Computed values

CsRbLaPd5As2 [Cmcm]
functional: r²SCAN
shear modulus: 13 GPa
Young's modulus: 35 GPa

AgSbSe [Pnma, #62]
functional: r2SCAN+rVV10
shear modulus: 8 GPa
Young's modulus: 24 GPa